Simulation summary

[PBEsol+D3(BJ)] rhombohedral Bi2Se3 [No. 166], freestanding sheet, N = 3 layers: electron affinity χ = 5.2 eV
[MEAM (force field)] hcp Fe [P63/mmc], (0001) surface, 21.1 Å film: specific surface energy = 2.1 J/m² [lab value: Fe (Im-3m): mean surface energy 2.1 J/m² (generally measured just below the melting point)]
[DFT (PBEsol)] Sn3GeS4Se4, sheet: unit-cell edge length a = 7.336 Å, mean nearest-neighbour distance = 2.544 Å, separation of the outermost nuclei along the surface normal = 3.084 Å, average distance from S to its 3 nearest neighbors = 2.558 Å
[DFT (PBE)] Ca2AgZn [No. 38]: density of states within about 0.2 eV of the Fermi energy = 0.657 states/eV per atom, mean Fermi speed = 4.794 10⁵ m/s
[DFT (PBE)] MnP-type CrP [Pnma], (010) surface, 9.1 Å film (remark: doubtful: it includes the strain energy of another functional's geometry): specific surface energy = 2.1 J/m²
[DFT (PBEsol)] In2O3 [Pbcn], (100) surface, 16.0 Å film: electron affinity χ = 5.0 eV [lab value: In2O3 (Ia-3): electron affinity 4.5 eV]
[DFT (PBEsol)] Y4MgZnS8 [No. 216]: average electron effective mass = 0.30 mₑ
[WC] HfWO4(010) slab [No. 65], t_film = 3.5 Å: density of states within about 0.2 eV of the Fermi energy = 0.476 states/eV per atom
[PBE+D3(BJ)] CsRbTeBr6 [No. 216]: average high-frequency dielectric constant = 3.675, n_avg (long-wavelength limit, mean over directions) = 1.917, linear birefringence (e-ray index minus o-ray index) = 0.000
[DFT (PBEsol)] wurtzite GaSb(10-10) slab [No. 186], t_film = 11.2 Å: specific surface energy = 0.5 J/m²
[DFT (PBEsol)] TiNbSi4 [No. 38]: density of states within about 0.2 eV of the Fermi energy = 0.435 states/eV per atom
[RPBE] ordered Ta0.5Nb0.5C(11-20) slab [No. 187], t_film = 9.1 Å: density of states within about 0.2 eV of the Fermi energy = 0.554 states/eV per atom
[MACE-MPA-0 (machine-learned potential)] RuNiSi2 [P21], (001) surface, 13.7 Å film: specific surface energy = 1.6 J/m²
[WC] NaFeAs [No. 129], W substitutional on Na (W(Na)), site fraction 1/8 (remark: doubtful: it includes the strain energy of another functional's geometry): substitutional energy = 2.3 eV
[DFT (PBE)] Y2AlSnSi2 [No. 2]: density of states within about 0.4 eV of the Fermi energy = 0.403 states/eV per atom
[PBE0@PBE] LiSrSb(010) slab [No. 62], t_film = 4.7 Å: calculated direct band gap = 1.936 eV
[DFT (PBEsol)] In2GaAlAs4 [R3m], Si substituting for Ga, 1 in 4: calculated E_LUMO − E_HOMO = 0.000 eV
[DFT (PBE)] CsAlSO [No. 74]: ρ = 3.510 g/cm³, mean nearest-neighbour distance = 2.331 Å, unit-cell edge length a = 5.931 Å, b lattice parameter = 7.317 Å, cell parameter along the c axis = 9.068 Å, average distance from O to its 2 nearest neighbors = 1.727 Å
[PBE+D3(BJ)] NbWS2Se2 [No. 156], neutral S on the Se site (S(Se)) (next to 3 W), supercell size: 24 atoms, reference: pure elements: formation energy E_f = -0.5 eV
[SevenNet-0 (machine-learned potential)] ZnCdNi4O8 [F-43m]: mean atomic volume = 11 Å³/atom
[DFT (r2SCAN)] InGaAsSb(11-20) slab [No. 156], t_film = 6.4 Å: calculated band gap Eg = 0.6 eV
[r2SCAN+D3(BJ)] Nb4S5Te3 [Cm]: density of states within about 0.4 eV of the Fermi energy = 0.657 states/eV per atom
[MEAM (force field)] Fe2Co(100) slab [No. 69], t_film = 4.2 Å: specific surface energy = 2.4 J/m²
[DFT (PBE)] InN [F-43m], (110) surface, 10.7 Å film: specific surface energy = 1.3 J/m²